TiAl2Ge (I4/mmm) was studied in r²SCAN, where its interband ε2 (3 eV) equals 26 and its interband ε2 (5 eV) equals 17.
V2W3Al (C2/m) was studied in r²SCAN, where its interband ε2 (3 eV) equals 23 and its interband ε2 (5 eV) equals 14.